We ran DFT-PBE on the (110) surface of NbCoPb [F-43m] (8.5 Å film) and found that its work function Φ is 4.16 eV. When a V_Si (q = 0) center (site 1 of 2) in TaTi3Si4 [Pmmm] (32-atom cell, from the pure elements) is calculated with MACE-MPA-0 (machine-learned potential), the E_form is 1.65 eV.